At the r²SCAN level, cubic YHfAl4 in No. 216 shows a reflectivity (450 nm) of 60 %, a reflectivity (550 nm) of 64 %, a reflectivity (633 nm) of 60 % and a reflectivity (650 nm) of 59 %.

According to r²SCAN, hexagonal Mg3Bi in No. 194 has a reflectivity (450 nm) of 69 %, a reflectivity (550 nm) of 68 %, a reflectivity (633 nm) of 66 % and a reflectivity (650 nm) of 69 %.

At the r²SCAN level, orthorhombic Hf7B4C4 in No. 71 shows a reflectivity (450 nm) of 46 %, a reflectivity (550 nm) of 47 %, a reflectivity (633 nm) of 43 % and a reflectivity (650 nm) of 43 %.

According to r²SCAN, hexagonal CaAl2 in No. 194 has a reflectivity (450 nm) of 57 %, a reflectivity (550 nm) of 59 %, a reflectivity (633 nm) of 66 % and a reflectivity (650 nm) of 67 %.

At the r²SCAN level, tetragonal ScTi3Rh12 in No. 123 shows a reflectivity (450 nm) of 65 %, a reflectivity (550 nm) of 64 %, a reflectivity (633 nm) of 67 % and a reflectivity (650 nm) of 67 %.

At the r²SCAN level, tetragonal Mg2AgGa7 in No. 115 shows a reflectivity (450 nm) of 71 %, a reflectivity (550 nm) of 69 %, a reflectivity (633 nm) of 67 % and a reflectivity (650 nm) of 67 %.

According to r²SCAN, Ba2Cu4Sb3As in P-4m2 has a reflectivity (450 nm) of 46 %, a reflectivity (550 nm) of 35 %, a reflectivity (633 nm) of 30 % and a reflectivity (650 nm) of 30 %.

At the r²SCAN level, Y2MgIn2 in P4/mbm shows a reflectivity (450 nm) of 47 %, a reflectivity (550 nm) of 48 %, a reflectivity (633 nm) of 49 % and a reflectivity (650 nm) of 49 %.

According to r²SCAN, cubic Mg3Al2 in No. 213 has a reflectivity (450 nm) of 85 %, a reflectivity (550 nm) of 85 %, a reflectivity (633 nm) of 83 % and a reflectivity (650 nm) of 83 %.

According to r²SCAN, tetragonal SrPdIn6 in No. 123 has a reflectivity (450 nm) of 65 %, a reflectivity (550 nm) of 63 %, a reflectivity (633 nm) of 65 % and a reflectivity (650 nm) of 65 %.

According to r²SCAN, tetragonal Ca2PdPt3Si4 in No. 115 has a reflectivity (450 nm) of 48 %, a reflectivity (550 nm) of 62 %, a reflectivity (633 nm) of 64 % and a reflectivity (650 nm) of 66 %.

According to r²SCAN, tetragonal CeFeSi in No. 129 has a reflectivity (450 nm) of 44 %, a reflectivity (550 nm) of 46 %, a reflectivity (633 nm) of 50 % and a reflectivity (650 nm) of 51 %.